Computed values

Crystal & Theory & d$_{min}$(C–Al), adsorbate C to surface Al [Å] & d$_{min}$(N–Al), adsorbate N to surface Al [Å] & Internal C-H bond length of the adsorbate [Å] & Adsorbate C–C bond length [Å] & Internal C-N bond length of the adsorbate [Å] & Internal N-H bond length of the adsorbate [Å] \\
\hline
CH$_2$C(CH$_2$)NH adsorbed on the (100) facet of NiAl with Al as the terminating layer & rev-vdW-DF2 & 2.16 & 2.05 & 1.09 & 1.42 & 1.45 & 1.03 \\